DFT results

Compound; Case; Theory; Elastic strain energy [meV per atom]; σ (uniaxial, tension positive) [GPa]
rhombohedral lanthanum aluminate; +1.6% uniaxial deformation along [0001], cell otherwise fixed; PET-OMAD-S (machine-learned potential); 3.525; 5.964